DFT results

1. tetragonal SrPd₂As₂(1 1 1) surface (P4/nmm, No. 129): r2SCAN E_vac − EF 3.89 eV